Calculated properties

Formula	Case	Functional	Normal stress at 0% strain [GPa]	Normal stress at 3% strain [GPa]	Normal stress at 6% strain [GPa]	Normal stress at 9% strain [GPa]	Normal stress at 12% strain [GPa]
Σ = 3 (111) symmetric tilt boundary about [1-10] in bcc molybdenum decorated with interstitial nitrogen	one N atom per 0.17 nm² of boundary, pulled along its normal at 0 K with the lateral lattice held, 30-site bicrystal 4.5 Å across at its narrowest with boundaries 14 Å apart, strain counted from the clean bicrystal's length, tension positive	r2SCAN meta-GGA	-4.2	7.7	17.0	24.0	29.0